- orthorhombic CaNi intermetallic in No. 63: DFT (r2SCAN) net moment 0.00 μB per atom
- tetragonal Mn2NiGe (manganese nickel germanide) in No. 123: DFT (r2SCAN) net moment 0.00 μB per atom
- tetragonal ZrCuZn intermetallic in No. 91: DFT (r2SCAN) net moment 0.42 μB per atom
- Ni5VO8 in F-43m: r2SCAN+U net moment 0.36 μB per atom
- KPt4Ge2 in I41/amd: DFT (r2SCAN) energy of formation -0.37 eV per atom
- BaEu2PdO5 in P4/mbm: DFT (r2SCAN) calculated band gap 0.06 eV
- K3Ag2Te6 in I4/mmm: r2SCAN+rVV10 net moment 0.00 μB per atom
- YAlSi in P-62m: DFT (r2SCAN) energy of formation -0.59 eV per atom
- trigonal MoCl4 (molybdenum chloride) in No. 162: r2SCAN+U+rVV10 energy of formation -1.06 eV per atom [experimental value: MoCl4 (phase not stated): formation enthalpy = -114.8 kcal/mol, or -0.9956 eV/atom (298 K)]
- monoclinic Li4Cr2H13 (lithium chromium hydride) in No. 12: DFT (r2SCAN) largest atomic moment 1.16 μB, magnetisation 0.00 T, lead of parallel spins over the best other order -11 meV per magnetic atom
- monoclinic Cs2Li2Hg3S5 (cesium lithium mercury sulfide) in No. 8: hybrid DFT (HSE06) calculated least direct gap 1.84 eV
- tetragonal RbOH·2H2O in No. 99, compare: elements: DFT (PBEsol) volume in PBEsol 9.79 Å³ per atom, formation energy in PBEsol -1.244 eV per atom [experimental value: RbOH(H2O)2 (phase not stated): formation enthalpy = -251.73 kcal/mol (single crystal, 298 K)]
- hexagonal LiNaCO3 in No. 174: DFT (r2SCAN) density 2.33 g/cm³, energy above competing phases 10 meV/atom, cohesive energy 5.08 eV/atom
- LuCmO3 in Cm: DFT (r2SCAN) largest atomic moment 6.32 μB, lead of parallel spins over the best other order -19 meV per magnetic atom
- tetragonal ZrW2O6 (zirconium tungsten oxide) in No. 136: DFT (r2SCAN) calculated band gap 0.00 eV
- tetragonal RbKPd2F6 (rubidium potassium palladium fluoride) in No. 123: DFT (r2SCAN) net moment 0.00 μB per atom